HSEsol+SOC predicts that Li3MgO in Pm-3m has a volume of 13.5 Å3/atom. PET-OMAD-S (machine-learned potential) predicts that Sr2Ca2Sb2S in I4/mmm has a volume of 31.9 Å3/atom. LAK gives Ru2CoAl3 in P4/mmm (remark: doubtful: it includes the strain energy of another functional's geometry) a heat of formation of -0.63 eV/atom. PBEsol gives Cd3SnSe2Te2 in P4mm (constrained to the Pb3SnSe2Te2 lattice) (remark: doubtful: a control may not isolate what it is meant to, or may not be quite as described) a density of electronic states g(E) within roughly 0.2 eV on either side of the Fermi level of 0.353 states/eV per atom.